Simulation summary

Calculations on CH₃C(O)CH₂O* + O* → CH₂C(O)CH₂O* + OH* on Cu(111) with r2SCAN+rVV10//rev-vdW-DF2 (remark: not checked against measurements) yield a ΔE of reaction with adsorbates at infinite separation of -0.28 eV. With ωB97M-V//r2SCAN+rVV10, we obtain for the reaction O-H* + TiCl4 → O-TiCl3* + HCl on SiOCH, modeled as methylated amorphous SiO₂ with 2.8 Si-CH₃ and 1.4 OH per nm² (surface cell area 1.45 nm²) (remark: not checked against measurements; one patch of a glass that a learned potential made; the slab may have a lower form) a reaction energy from the separated reactants to the adsorbed products of -0.61 eV, an overall energy change of reaction from isolated reactants to isolated products of -0.30 eV and a product desorption energy of 0.31 eV.